DFT results

formula & symmetry & case & method & remark & formation energy E_f [eV] \\
\hline
Pt5Cu6 & P1 & neutral Pt vacancy (site 2 of 5), 33-atom cell, Pt-rich & HSE06 & doubtful: it includes the strain energy of another functional's geometry & 1.29 \\
Sc5AlN6 & P-3m1 & neutral O interstitial, 48-atom cell, from the pure elements & r2SCAN+D3(BJ)-ATM & - & 0.67 \\
Ba₂Pd₆BAs & #12 & neutral Pd vacancy (VPd), 30-atom cell, from the pure elements & r²SCAN & - & 0.87 \\
ordered Hf₀.₅Zr₀.₂₅Ti₀.₂₅Se₂ & #156 & neutral Se vacancy (VSe) (site 4 of 8), 36-atom cell, from the pure elements & r2SCAN+D3(BJ) & - & 4.05 \\